Within PBEsol, a neutral arsenic monovacancy (4-fold site) in As2 P2 Zn4 Zr1 (space group P4/mmm) (supercell size: 36 atoms, reference: pure elements) is found to have a formation energy of 2.87 eV.

Within r²SCAN+D4, a two-dimensional crystal of Bi1 Sb1 Se2 Te1 (space group R3m) (2-layer slab) (remark: doubtful) is found to have an electron affinity of 4.65 eV.

Al2 As1 Ga1 N2 (100) (space group P2₁) (film thickness 15.5 Å) was studied in PBE+D3(BJ), where its ionization energy equals 5.38 eV.

Within r²SCAN+rVV10, Si1 Ti1 (010) (space group Cmmm) (film thickness 8.2 Å) is found to have a work function of 3.61 eV.